{"formula": "initially bare monoclinic ZrO2(-111), after adsorbing 3.0 HCl per nm²", "case": "reaction HCl(g) → HCl(surface, split or whole), 1.33 nm² cell", "xc": "r²SCAN+rVV10", "remark": "not checked against measurements", "mean reaction energy (from zero up to this coverage) [eV]": -1.96, "mean reaction energy (from 1.5 per nm² up to this coverage) [eV]": -1.77}
{"formula": "initially bare monoclinic HfO2 (-111) surface at a HCl coverage of 1.5 nm⁻²", "case": "reaction HCl(g) → HCl(surface, split or whole), 1.31 nm² surface cell", "xc": "RPBE//r²SCAN+rVV10", "remark": "not checked against measurements", "mean reaction energy (from zero up to this coverage) [eV]": -1.22, "mean reaction energy (from 0.8 per nm² up to this coverage) [eV]": -1.19}